Calculated properties

Formula & System & Theory & Remark & Activation barrier from the adsorbed reactant [eV] \\
\hline
O–O bond breaking (O2* → 2 O*) on Ir(111) at an acac precoverage of 3.1 per nm² & 1.61 nm² cell, acac: acetylacetonate & optB88-vdW//rev-vdW-DF2 & the same calculation in rev-vdW-DF2 missed its lab check on clean surfaces' barriers; the layer rearranges into a lower form than its reference; an adsorbed state may be short-lived; the layer has a lower arrangement that the search missed; the barrier may be far too high, as the path may not begin at the reactant's lowest pose; counts from the reactant's rearranged layer; the top may be too high, as its layer is in a higher form than the reactant's; the search may have missed a lower arrangement of the layer & 0.28 \\
loss of one F atom from adsorbed CF2 to the Rh(211) surface, leaving CF* and F* & - & rev-vdW-DF2 & this method missed its lab check & 0.61 \\
process *cyclo-C5H5 → *CHCHCHCHCH on the Ru(0001) facet & - & RPBE//rev-vdW-DF2 & - & 0.96 \\
formation of surface-bound Ni(Me-amd) and CH3NC(CH3)NCH2 species from adsorbed Ni(CH3NC(CH3)NCH2)(Me-amd) on the Ni/Si-terminated NiSi(111) facet & Me-amd: N,N'-dimethylacetamidinate & RPBE//rev-vdW-DF2 & the barrier may be far too high, as the path may not begin at the reactant's lowest pose & 0.81 \\